Within GGA-PBEsol, SiWO<sub>5</sub> in I4mm is found to have a calculated smallest direct gap of 1.670 eV.